First-principles data

formula & case & theory & remark & surface density of contacts between the film's N and the electrode's Nb [per nm²] & minimum N(film)–Nb(electrode) interatomic distance d_min [Å] & mean interfacial bond length between film N and electrode Nb [Å] & surface density of contacts between the film's Sc and the electrode's N [per nm²] & minimum Sc(film)–N(electrode) interatomic distance d_min [Å] & mean interfacial bond length between film Sc and electrode N [Å] \\
\hline
zero-bias junction of w-Al0.86Sc0.14N(0001) with N-terminated NbN(111) on both sides & 8 cation planes thick, ordered alloy with zigzag chains of the rarer cation, rock-salt NbN strained to fit the film, single domain, at the interface that the polarization points away from & r²SCAN+rVV10 & not checked against measurements; an electrode reconstructed; an interface reacted; the film reconstructed here & 8.2 & 2.01 & 2.11 & 3.3 & 2.43 & 2.50 \\